{"compound": "RhPt6Ge", "space_group": "Amm2", "method": "r2SCAN", "bulk elastic modulus [GPa]": 228}
{"compound": "Ca3LaAs3", "space_group": "R3c", "method": "r2SCAN+rVV10", "bulk elastic modulus [GPa]": 52}
{"compound": "Li2H3IO6", "space_group": "P21/m", "method": "r2SCAN+rVV10", "bulk elastic modulus [GPa]": 56}
{"compound": "Ni4GeP", "space_group": "Pnma", "method": "r2SCAN", "bulk elastic modulus [GPa]": 194}
{"compound": "RuAsP3", "space_group": "P1", "method": "r2SCAN+rVV10", "bulk elastic modulus [GPa]": 150}
{"compound": "ordered NiIn0.5Ga0.5", "space_group": "P63/mmc", "method": "r2SCAN", "bulk elastic modulus [GPa]": 139}
{"compound": "RbY3F10", "space_group": "Fm-3m", "method": "r2SCAN+rVV10", "bulk elastic modulus [GPa]": 99}
{"compound": "CuNbF8", "space_group": "P2/c", "method": "r2SCAN", "bulk elastic modulus [GPa]": 18}
{"compound": "CoNiGa3", "space_group": "P3m1", "method": "r2SCAN", "bulk elastic modulus [GPa]": 151}
{"compound": "B7C2N7", "space_group": "Cm", "method": "r2SCAN", "bulk elastic modulus [GPa]": 132}
{"compound": "AgBi8Sc7(BO3)16", "space_group": "P-1", "method": "r2SCAN", "bulk elastic modulus [GPa]": 144}
{"compound": "Ca3Zn3W2O12", "space_group": "Ia-3d", "method": "r2SCAN", "bulk elastic modulus [GPa]": 122}
{"compound": "K3VO4", "space_group": "Pnma", "method": "r2SCAN", "bulk elastic modulus [GPa]": 31}
{"compound": "Pb3Bi4Te6", "space_group": "R-3m", "method": "r2SCAN+rVV10", "bulk elastic modulus [GPa]": 39}
{"compound": "CuV2F12", "space_group": "P-1", "method": "r2SCAN+U+rVV10", "bulk elastic modulus [GPa]": 25}
{"compound": "La2CuCoO6", "space_group": "P21/c", "method": "r2SCAN", "bulk elastic modulus [GPa]": 169}